Simulation summary

Within PBEsol, MgGe3S2Se2 (R-3m) is found to have an E_f of -0.5 eV/atom.

YSc2Pd3 (P4/mmm, tetragonal) was studied in PBEsol, where its E_f equals -0.9 eV/atom.

Cs4CuAuAs2 (C2/m, monoclinic) was studied in HSE06 (remark: doubtful: it includes the strain energy of another functional's geometry), where its E_f equals -0.5 eV/atom.

Ga3PBi2 (P4/mmm, tetragonal) was studied in LDA (remark: doubtful: it includes the strain energy of another functional's geometry), where its E_f equals 0.1 eV/atom.

Y2Sc2InN5 (C2, monoclinic) was studied in AM05, where its E_f equals -1.4 eV/atom.

CsSiN (P4/nmm, tetragonal) was studied in LDA, where its E_f equals 0.0 eV/atom.

AuInSn (R3m, rhombohedral) was studied in MS-PBEl, where its E_f equals -0.1 eV/atom.

NbHfCN (R3m, rhombohedral) was studied in PET-OMat-S (machine-learned potential), where its E_f equals -1.1 eV/atom.

TaAg3 (Pm-3m, cubic) was studied in PBEsol, where its E_f equals 0.6 eV/atom.

Ta2CrTe6 (C2/m) was studied in rVV10, where its E_f equals -0.2 eV/atom.

Within OFR2, CoNi3Ge2 (P3m1) (remark: doubtful: it includes the strain energy of another functional's geometry) is found to have an E_f of -0.2 eV/atom.

BiTaS4 (C2/m) was studied in LAK (remark: doubtful: it includes the strain energy of another functional's geometry), where its E_f equals -0.7 eV/atom.